monoclinic KTlAg6Se4 [Cm, monoclinic]; r2SCAN; ΔE_mix vs. C2/m KAg3Se2 and C2/m TlAg3Se2: -0.472 meV per atom